[transition-state theory on optB88-vdW//r2SCAN+rVV10] clean tungsten (110) surface, reaction Ta(NMe2)5 → Ta(NMe2)4* + NMe2* (Ta(NMe2)5 = pentakis(dimethylamido)tantalum) at a full inhibitor layer of (dimethylamino)trimethylsilane (bound by SiMe3(NMe2) → SiC5H14N* + ½ H2; 2.0 per nm²), 1.48 nm² cell, gas at 10 Pa (remark: not checked against measurements; the inhibitors move aside, over an unknown barrier; with estimated vibrations): k_B T² d ln k/dT for the reaction from the adsorbed state at 250 °C = 2.71 eV, log10[k(250 °C)/s⁻¹] for the adsorbed precursor state reacting = -16.5, log10 of the reactive sticking coefficient at 250 °C = -29.1
[transition-state theory on r2SCAN+rVV10] bare Mo(110), reaction Si(OH)(OtBu)3 → C12H27O4Si* + H* (by O-H scission; Si(OH)(OtBu)3 = tris(tert-butoxy)(hydroxy)silane), 1.12 nm² cell, gas at 10 Pa (remark: this method missed its lab check on sticking probabilities; crowded by its periodic images; the adsorbed molecule has a nearly broken bond; with estimated vibrations): k_B T² d ln k/dT for the reaction from the adsorbed state at 250 °C = 0.29 eV, log10(ν / s⁻¹) of the reaction out of the adsorbed state at 250 °C = 13.0, log10[k(250 °C)/s⁻¹] for the adsorbed precursor state reacting = 10.2
[transition-state theory on rev-vdW-DF2//r2SCAN+rVV10] methylated amorphous SiO2 (a model of SiOCH), with 2.8 Si-CH3 and 1.4 OH per nm², reaction O-H* + HfCp2Me2 → O-Hf(C5H5)2Me* + CH4 (HfCp2Me2 = bis(cyclopentadienyl)dimethylhafnium), 1.45 nm² cell, gas at 10 Pa (remark: this method missed its lab check on sticking probabilities; one patch of a glass that a learned potential made; the slab may have a lower form): k_B T² d ln k/dT for the reaction from the adsorbed state at 250 °C = 0.36 eV, log10[k(250 °C)/s⁻¹] for the adsorbed precursor state reacting = 7.6, lg(k_rev/s⁻¹), T = 250 °C = -13.7, log10 of the reactive sticking coefficient at 250 °C = -5.0
[transition-state theory on rev-vdW-DF2//r2SCAN+rVV10] amorphous Al2O3 with 7.2 OH per nm², reaction OH* + imidazole → N2C3H3* + H2O, 1.11 nm² cell, gas at 10 Pa (remark: this method missed its lab check on sticking probabilities; one patch of a glass that a learned potential made; other bonds change too; the slab has a lower form): k_B T² d ln k/dT for the reaction from the adsorbed state at 250 °C = 1.44 eV, log10[k(250 °C)/s⁻¹] for the adsorbed precursor state reacting = -2.1, lg(k_rev/s⁻¹), T = 250 °C = 12.7, log10 of the reactive sticking coefficient at 250 °C = -10.6
[transition-state theory on r2SCAN+rVV10] clean ruthenium (0001) surface, reaction Ru(EtCp)2 → C14H17Ru* + H* (by C-H scission; Ru(EtCp)2 = bis(ethylcyclopentadienyl)ruthenium) at a full inhibitor layer of HCOOH (bound by HCOOH → CHO2* + ½ H2; 7.6 per nm²), less one molecule per cell,, 1.57 nm² cell, gas at 10 Pa (remark: not checked against measurements; an unconfirmed saddle; with estimated vibrations): k_B T² d ln k/dT for the reaction from the adsorbed state at 250 °C = 1.16 eV, log10(ν / s⁻¹) of the reaction out of the adsorbed state at 250 °C = 12.8, log10[k(250 °C)/s⁻¹] for the adsorbed precursor state reacting = 1.7, lg(k_rev/s⁻¹), T = 250 °C = 11.9, log10 of the reactive sticking coefficient at 250 °C = -9.1
[transition-state theory on ωB97M-V//r2SCAN+rVV10] a-Si3N4 with an areal density of 4.3 per nm² for NH2 and 4.3 per nm² for NH, reaction N-H* + Hf(NEtMe)4 → N-Hf(NEtMe)3* + HNEtMe (Hf(NEtMe)4 = tetrakis(ethylmethylamido)hafnium) at a full inhibitor layer of acetic acid (bound by AcOH + NH2* → C2H3O2* + NH3; 4.3 per nm²), 1.16 nm² cell, gas at 10 Pa (remark: not checked against measurements; crowded by its periodic images; its edge-sharing tetrahedra may be unusually reactive; one patch of a glass that a learned potential made; the slab has a lower form; with estimated vibrations): k_B T² d ln k/dT for the reaction from the adsorbed state at 250 °C = 1.89 eV, log10[k(250 °C)/s⁻¹] for the adsorbed precursor state reacting = -8.3
[transition-state theory on HSE06-D3(BJ)//r2SCAN+rVV10] a-HfO2 (6.7 OH/nm²), reaction [C4H9S]* + HfCp2Me2 → Me* + [C4H9S]Hf(C5H5)2Me (HfCp2Me2 = bis(cyclopentadienyl)dimethylhafnium) at a full inhibitor layer of butanethiol (bound by BuSH + OH* → C4H9S* + H2O; 3.3 per nm²), 1.19 nm² cell, gas at 10 Pa (remark: not checked against measurements; an unconfirmed saddle; one patch of a glass that a learned potential made; with estimated vibrations): k_B T² d ln k/dT for the reaction from the adsorbed state at 250 °C = 1.25 eV, log10[k(250 °C)/s⁻¹] for the adsorbed precursor state reacting = -0.9, lg(k_rev/s⁻¹), T = 250 °C = 10.6, log10 of the reactive sticking coefficient at 250 °C = -12.5
[transition-state theory on r2SCAN+rVV10] bare Cu(111), reaction [C4H9S]* + Ta(NMe2)5 → NMe2* + [C4H9S]Ta(NMe2)4 (Ta(NMe2)5 = pentakis(dimethylamido)tantalum) at a full inhibitor layer of butanethiol (bound by BuSH → C4H9S* + ½ H2; 6.1 per nm²), 1.48 nm² cell, gas at 10 Pa (remark: not checked against measurements; a surface atom is drawn up, over an unknown barrier; an inhibitor lifts off the surface, over an unknown barrier; from a constrained structure, not a true saddle; includes a rearrangement of the surface; the top may be a constrained point on the way into the layer; with estimated vibrations): k_B T² d ln k/dT for the reaction from the adsorbed state at 250 °C = 3.34 eV, log10(ν / s⁻¹) of the reaction out of the adsorbed state at 250 °C = 14.1, log10[k(250 °C)/s⁻¹] for the adsorbed precursor state reacting = -18.0, log10 of the reactive sticking coefficient at 250 °C = -33.9
[transition-state theory on r2SCAN+rVV10] bare TiN(100), reaction MoF6 → MoF6* (between the inhibitors) at a full inhibitor layer of butanal (bound by butanal → C4H7O* + ½ H2; 5.6 per nm²), less one molecule per cell,, 1.78 nm² cell, gas at 10 Pa (remark: not checked against measurements; a lower path may exist; from a constrained structure, not a true saddle; the top may be a constrained point on the way into the layer; with estimated vibrations): k_B T² d ln k/dT for the reaction from the adsorbed state at 400 °C = 2.95 eV, log10(ν / s⁻¹) of the reaction out of the adsorbed state at 400 °C = 14.6, log10[k(400 °C)/s⁻¹] for the adsorbed precursor state reacting = -7.5, lg(k_rev/s⁻¹), T = 400 °C = -5.6, log10 of the reactive sticking coefficient at 400 °C = 0.0
[transition-state theory on HSE06-D3(BJ)//r2SCAN+rVV10] a-TiO2 (4.1 OH/nm²), reaction O-H* + Ru(EtCp)2 → O-Ru(EtCp)* + EtCpH (Ru(EtCp)2 = bis(ethylcyclopentadienyl)ruthenium) at a full inhibitor layer of pyridine (bound by pyridine + H* → C5H6N*; 1.4 per nm²), 1.46 nm² cell, gas at 10 Pa (remark: not checked against measurements; one patch of a glass that a learned potential made; the reference layer relaxed to a lower form; with estimated vibrations): k_B T² d ln k/dT for the reaction from the adsorbed state at 250 °C = 2.64 eV, log10[k(250 °C)/s⁻¹] for the adsorbed precursor state reacting = -12.7, lg(k_rev/s⁻¹), T = 250 °C = 6.8, Arrhenius-form activation energy for release of the gaseous product from the surface at 250 °C = 0.66 eV, log10 of the first-order rate constant for desorption of the gaseous product in s⁻¹ at 250 °C = 11.8, log10 of the reactive sticking coefficient at 250 °C = -21.2
[transition-state theory on r2SCAN+rVV10] native cobalt oxide, modelled as wurtzite CoO(0001) with 5.7 bridging OH/nm², reaction O-H* + HfCl4 → O-HfCl3* + HCl at a full inhibitor layer of aniline (bound by aniline + OH* → C6H6N* + H2O; 3.6 per nm²), 1.40 nm² cell, gas at 10 Pa (remark: not checked against measurements; a higher saddle may lie on the way; from a constrained structure, not a true saddle; the rate leaves out the wait in a deeper state, so may be far too fast; with estimated vibrations): k_B T² d ln k/dT for the reaction from the adsorbed state at 250 °C = 0.93 eV, log10(ν / s⁻¹) of the reaction out of the adsorbed state at 250 °C = 13.1, log10[k(250 °C)/s⁻¹] for the adsorbed precursor state reacting = 4.1, log10 of the reactive sticking coefficient at 250 °C = 0.0
[transition-state theory on HSE06-D3(BJ)//r2SCAN+rVV10] 4H-SiC(0001):H (one Si–H bond per topmost Si), reaction Si-H* + MoO2Cl2 → Si-(MoO2Cl2·H)*, 0.98 nm² cell, gas at 10 Pa (remark: r2SCAN+rVV10 missed its lab check on sticking probabilities; on the hexagonally stacked one of this polytype's two terraces): k_B T² d ln k/dT for the reaction from the adsorbed state at 250 °C = 1.01 eV, log10[k(250 °C)/s⁻¹] for the adsorbed precursor state reacting = 1.8, lg(k_rev/s⁻¹), T = 250 °C = -2.5, log10(r_fwd / s⁻¹) per site at 250 °C, reverse reaction neglected = -6.5
[transition-state theory on r2SCAN+rVV10] hydroxylated m-ZrO2(-111) with 4.5 × 10¹⁴ bridging OH/cm², reaction O-H* + Ru(EtCp)(NC4H4) → O-Ru(EtCp)* + pyrrole (Ru(EtCp)(NC4H4) = (ethylcyclopentadienyl)(pyrrolyl)ruthenium), 1.33 nm² cell, gas at 10 Pa (remark: this method missed its lab check on sticking probabilities; a higher saddle may lie on the way; a lower path may exist): k_B T² d ln k/dT for the reaction from the adsorbed state at 250 °C = 1.48 eV, log10(ν / s⁻¹) of the reaction out of the adsorbed state at 250 °C = 14.1, log10[k(250 °C)/s⁻¹] for the adsorbed precursor state reacting = -0.2, lg(k_rev/s⁻¹), T = 250 °C = 4.4, log10 of the reactive sticking coefficient at 250 °C = -4.0
[transition-state theory on optB88-vdW//r2SCAN+rVV10] Cu native-oxide surrogate, Cu2O(100) with 5.6 bridging OH per square nanometer, reaction Ru(tmm)(CO)3 → Ru(tmm)(CO)2* + CO (Ru(tmm)(CO)3 = tricarbonyl(trimethylenemethane)ruthenium) at a full inhibitor layer of 3-hexyne (bound by hexyne + H* → C6H11*; 2.8 per nm²), less one molecule per cell,, 1.43 nm² cell, gas at 10 Pa (remark: not checked against measurements; with estimated vibrations): k_B T² d ln k/dT for the reaction from the adsorbed state at 250 °C = 1.96 eV, log10[k(250 °C)/s⁻¹] for the adsorbed precursor state reacting = -7.1, lg(k_rev/s⁻¹), T = 250 °C = 8.1, Arrhenius-form activation energy for release of the gaseous product from the surface at 250 °C = 0.45 eV, log10 of the first-order rate constant for desorption of the gaseous product in s⁻¹ at 250 °C = 11.4, log10 of the reactive sticking coefficient at 250 °C = -16.0